Computed values

compound & symmetry & system & method & remark & result \\
\hline
Ra3OsO6 & I4/m & 189Os Mössbauer spectrum & DFT-r2SCAN & - & quadrupole coupling (Os) -11.86 mm/s; field gradient Vzz (Os) -16.7 ×10²¹ V/m²; field gradient's asymmetry (Os) 0.00 \\
a-Al50N50 & - & Cu on the Al site, mean over sites & DFT-HSE06 & this method failed its lab check in oxides; a learned potential made the glass; only 2 of 6 sites gave a value & effective correlation energy U (charge -1) 1.62 eV \\
Ag2Cr2GeS6 & C2/m, monoclinic & - & r2SCAN + SOC & - & magnetic anisotropy constant 0.012 MJ/m³; magnetic anisotropy energy 0.0086 meV per magnetic atom \\
Fe47Co19Ta5B29 metallic glass & - & - & DFT-r2SCAN & a learned potential made the glass; the density missed its lab check & mean coordination by solid-angle shells 11.975; mean bond length by solid-angle shells 2.423 Å \\
RbLiCuBr4 & P-1 & - & r2SCAN+U+rVV10 & - & net magnetic moment 0.00 μB per atom \\
full-Heusler Fe2NbAl & - & electrons as charge carriers & HSE06 + SOC & - & highest power factor over relaxation time (300 K) 5.9 ×10¹⁰ W/(m K² s); highest power factor over relaxation time (600 K) 16 ×10¹⁰ W/(m K² s); highest power factor over relaxation time (900 K) 27 ×10¹⁰ W/(m K² s) \\
Mn2Pd2Au & C2/m & - & r2SCAN + SOC & - & magnetic anisotropy constant 0.33 MJ/m³; magnetic anisotropy energy 0.080 meV per magnetic atom \\
Na2Si2S5 & Cmcm, orthorhombic & - & DFT-r2SCAN & - & electron polaron mass 3.5 m_e \\
TiN(001) on VB(101) (CrB structure) & - & - & r2SCAN+rVV10 & the work of adhesion missed its lab check & contact angle 0 degrees \\
KSeO2Cl & P21/m, monoclinic & - & r2SCAN shifted to the HSE06 gap & - & Abbe number 6.4 \\
Ca3IrGa2 & Pnma, orthorhombic & - & DFT-r2SCAN & - & field gradient Vzz (Ir) 13.9 ×10²¹ V/m²; field gradient's asymmetry (Ir) 0.41; quadrupole coupling size (Ir) 275 MHz; highest NQR line (Ir) 141 MHz \\
P4/nmm CuMnAs(001) on I41md NbP(001) & - & - & r2SCAN+rVV10 & the work of separation and contact potential missed their lab checks & work of separation 2.56 J/m²; shortest distance across 2.21 Å; contact potential 0.19 eV \\
Zn2SeS & P3m1, trigonal & Gd on the Zn site, site 1a at 0 0 0, in the growth that favours it most & r2SCAN with HSE06 band edges & - & formation energy with Fermi level at valence band top (charge +1) -0.44 eV; formation energy with Fermi level at valence band top (charge 0) 2.18 eV \\
LaRhP & I41md, tetragonal & - & DFT-r2SCAN & - & rms displacement at 298 K (La, c) 0.088 Å; rms displacement at 298 K (La, perpendicular to c) 0.086 Å; rms displacement at 298 K (Rh, c) 0.086 Å; rms displacement at 298 K (Rh, perpendicular to c) 0.089 Å; rms displacement at 298 K (P, c) 0.080 Å; rms displacement at 298 K (P, perpendicular to c) 0.089 Å \\
Zr2TiPt & P4/mmm & - & DFT-r2SCAN & - & field gradient Vzz (Pt) -30.8 ×10²¹ V/m²; field gradient's asymmetry (Pt) 0.00 \\
Pd3Ag3Au2 & Immm, orthorhombic & - & DFT-r2SCAN & - & field gradient Vzz (Au) 1.59 ×10²¹ V/m²; field gradient's asymmetry (Au) 0.21; quadrupole coupling size (Au) 21.0 MHz; highest NQR line (Au) 10.6 MHz \\